DFT results

Q: What does r2SCAN+U give for rhombohedral Cr₃Na₄O₈V [No. 166]?
A: The formation energy is -2.29 eV atom⁻¹.

Task: estimate the r2SCAN with spin–orbit coupling result for tetragonal IrPtVZn [No. 99].
Answer: magnetocrystalline anisotropy coefficient 2.53 MJ/m³ and magnetocrystalline anisotropy (MCA) 0.89 meV per magnetic atom

Q: What does r2SCAN give for monoclinic Cl₂Cu₃S₂ [No. 10]?
A: The abs(CQ) for Cl is 14.3 MHz and the highest-frequency Cl NQR line is 7.23 MHz.

Q: What does r2SCAN give for Au13Ge2 [P-1]?
A: The Au-5d N(EF) per eV per Au atom is 0.079, the Ge-4s N(EF) per eV per Ge atom is 0.054 and the Ge-4p N(EF) per eV per Ge atom is 0.42.